Calculations on a slab model of the antipolar orthorhombic Pbca Hf₀.₅Zr₀.₅O₂ (100) surface (free-standing, 6 cation layers) (indices based on a 10.0 × 5.2 × 5.1 Å unit cell, layered Hf/Zr ordering, 1 adsorbed H₂O per face, 27 Å² surface cell) with r2SCAN+rVV10 (remark: this method missed its lab check; the bare film is only metastable) yield a total-energy change on adsorption per H₂O added to the pristine slab (negative if stabilizing) of -2.034 eV. Calculations on a free-standing (101) film of 8 cation layers cut from polar orthorhombic (Pca21) ZrO2 (polar axis c, with 2 × (O replaced by 2 F) on each face per 37 Å² cell) with r2SCAN+rVV10 (remark: not checked against measurements; includes the effect of the field from its faces' net charge; the bare film is only metastable; it may have no barrier to the lower form; only metastable) yield a formation energy of the F-substituted slab from the clean slab and HF with loss of H₂O, per O replaced by 2 F (negative if favourable) of -2.617 eV. With HSE06 on r2SCAN+rVV10 geometries, we obtain for a polar o-phase (Pca21) HfO₂ (101) film with 8 layers of metal ions and vacuum on both sides (polar axis: c, adsorbed HF: 1 per face, cell area: 36 Å²) (remark: not checked against measurements; includes the effect of the field from its faces' net charge; the bare film is only metastable; it may have no barrier to the lower form; only metastable) a total-energy change on adsorption per HF added to the pristine slab (negative if stabilizing) of -2.901 eV.